Relaxed structures from a DFT study of the gas-phase protolysis WF6 + CH3CH2OH → W(CH3CH2O)F5 + HF

They can include metastable forms and fragments. Learned potentials proposed many of the starting structures.

A free molecule (2 C, 5 F, 5 H, 1 O and 1 W atoms, singlet), relaxed in ωB97X-D3(BJ):
14
pbc="F F F"
W -0.296 1.058 1.402
C 0.552 -1.584 -1.209
H 0.407 -2.164 -2.133
H 1.618 -1.615 -0.94
H -0.029 -2.059 -0.404
C 0.092 -0.157 -1.436
H -0.983 -0.105 -1.675
H 0.659 0.34 -2.237
O 0.284 0.618 -0.253
F 0.248 -0.581 2.083
F -1.074 1.367 3.056
F 1.311 1.788 1.943
F -0.844 2.749 0.89
F -1.945 0.345 0.913
